| compound | space group | case | method | remark | result |
|---|---|---|---|---|---|
| Au | Fm3̄m, #225 | Se substituting for Au at the (111) coherent twin boundary | r²SCAN (VASP) | - | relaxation volume Ω_rel in the bulk-like region distant from the fault 4.0 Å³ |
| ordered Hf₀.₅Zr₀.₅O₂ | Pc, #7 | F–Sr complex (F_O–Sr_Hf), an ordered alloy, in its lowest form at each charge | DD-r²SCAN | not checked against measurements | Ω_rel for q = -3 with EF at the valence-band maximum 16.1 Å³; relaxation volume of the defect with charge -3, electron chemical potential at the CBM 9.6 Å³ |
| 4H-SiC | P6₃mc, #186 | F–Ti complex (F_C–Ti_Si), in its lowest form at each charge | r²SCAN | not checked against measurements | relaxation volume in charge state 0 9.9 Å³; slope of the defect formation energy versus biaxial strain in the (001) plane (tensile positive) for charge state 0 -21 meV/%; dE_f/dε for uniaxial stress ∥ [100] (ε > 0 in tension, q = 0, min. over orientations) -24 meV/%; strain sensitivity of the defect formation energy under [100] uniaxial tensile stress, signed maximum over orientations (q = 0) -1 meV/% |
| monoclinic HfO2 | P21/c | Sn on Hf's site next to Sn on Hf's site, in its lowest form at each charge | HSEsol | not checked against measurements | relaxation volume in charge state 0 0.3 Å³; slope of the defect formation energy versus biaxial strain in the (001) plane (tensile positive) for charge state 0 58 meV/%; strain derivative of the defect formation energy under uniaxial tension along [100], charge state 0 1 meV/% |
| hexagonal La2O3 | P-3m1 | Y on La's site next to interstitial H, in its lowest form at each charge | DD-r²SCAN | not checked against measurements | Ω_rel for q = +1 with EF at the valence-band maximum -1.4 Å³; relaxation volume of the defect with charge +1, electron chemical potential at the CBM -0.9 Å³; dE_f/dε_∥ ((001) biaxial strain, tension positive, charge state +1, EF = E_VBM) 8 meV/%; dE_f/dε for uniaxial stress ∥ [100] (ε > 0 in tension, q = +1, EF = E_VBM, min. over orientations) -33 meV/%; max ∂E_form/∂ε for [100] uniaxial stress, tension positive, maximum taken over orientations, charge state q = +1, εF = VBM 28 meV/% |
| zinc-blende ZnSe | F-43m | Co on Zn's site, in its lowest form at each charge | HSE | not checked against measurements | relaxation volume in charge state 0 -1.0 Å³; slope of the defect formation energy versus biaxial strain in the (001) plane (tensile positive) for charge state 0 3 meV/%; strain derivative of the defect formation energy under uniaxial tension along [110], charge state 0 2 meV/% |
| rutile SnO₂ | P4₂/mnm, #136 | Hg-for-Sn substitution, in its lowest form at each charge | DD-r²SCAN | not checked against measurements | Ω_rel for q = +1 with EF at the valence-band maximum 0.8 Å³; relaxation volume of the defect with charge +1, electron chemical potential at the CBM 9.4 Å³ |
| zinc-blende GaP | F4̄3m, #216 | Mn in an interstitial position, in the lowest form on its migration path | r²SCAN | not checked against measurements | Ω_rel for q = +2 with EF at the valence-band maximum 16.3 Å³; relaxation volume of the defect with charge +2, electron chemical potential at the CBM 10.2 Å³ |
| wurtzite GaN | - | Be–P complex (Be_Ga–P_N), in its lowest form at each charge | HSE | not checked against measurements | relaxation volume in charge state 0 6.0 Å³; slope of the defect formation energy versus biaxial strain in the (001) plane (tensile positive) for charge state 0 -92 meV/%; dE_f/dε for uniaxial stress ∥ [100] (ε > 0 in tension, q = 0, min. over orientations) -42 meV/%; strain sensitivity of the defect formation energy under [100] uniaxial tensile stress, signed maximum over orientations (q = 0) -26 meV/% |
| B1 MgO | - | S–vacancy complex (S_O–Va_O), in the lowest form on its migration path | GGA-PBEsol | not checked against measurements | Ω_rel for q = +2 with EF at the valence-band maximum 22.7 Å³; relaxation volume of the defect with charge +2, electron chemical potential at the CBM 42.2 Å³ |
| beta-Si₃N₄ | - | Ti–vacancy complex (Ti_Si–Va_N), in its lowest form at each charge | r²SCAN | not checked against measurements | relaxation volume in charge state 0 1.7 Å³ |
| sinoite (Si₂N₂O) | - | Fe in an interstitial position, in the lowest form on its migration path | HSE | not checked against measurements | Ω_rel for q = +2 with EF at the valence-band maximum -10.5 Å³; relaxation volume of the defect with charge +2, electron chemical potential at the CBM 8.0 Å³ |
| monoclinic ZrO2 | P21/c | interstitial S, in the lowest form on its migration path | r²SCAN | a rival form or path lies close; not checked against measurements | Ω_rel for q = +2 with EF at the valence-band maximum 9.7 Å³; relaxation volume of the defect with charge +2, electron chemical potential at the CBM 10.0 Å³ |
| θ-Al₂O₃ | - | Ga–vacancy complex (Ga_Al–Va_O), in its lowest form at each charge | DD-r²SCAN | not checked against measurements | Ω_rel for q = -2 with EF at the valence-band maximum 9.1 Å³; relaxation volume of the defect with charge -2, electron chemical potential at the CBM -5.4 Å³; dE_f/dε_∥ ((001) biaxial strain, tension positive, charge state -2, EF = E_VBM) -137 meV/%; formation energy change per unit tensile strain under [100] uniaxial stress, q = -2, EF at the valence band maximum -36 meV/% |
| diamond (C) | - | In–vacancy complex (In_C–Va_C), in the lowest form on its migration path | HSE | depends on the cell's size; the same calculation in r2SCAN missed its lab check | Ω_rel for q = -2 with EF at the valence-band maximum 11.0 Å³; relaxation volume of the defect with charge -2, electron chemical potential at the CBM 9.3 Å³ |
| HfSi | Pnma, #62 | O–vacancy complex (Oᵢ–Va_Hf) | r²SCAN | - | relaxation volume in a 192-site supercell 2.8 Å³; minimum interatomic distance between the defect atom and Si 1.74 Å; distance from the O defect atom to the center of the vacant site 1.79 Å; Bader charge of the O defect atom -1.52 e |